Simulation summary

Task: estimate the LDA result for orthorhombic NbTaP2 in Imm2 (Imm2 order with 50% unlike pairs).
Answer: energy relative to the Imm2 ordering with 33% unlike pairs -0.288 meV/atom